Compound, Functional, Remark, ΔrH(298 K) [kJ mol⁻¹]
the gas-phase ligand exchange ScH2Br + BH3 → ScH3 + BH2Br, r²SCAN-D4//ωB97X-D3(BJ), not checked against measurements, 144.9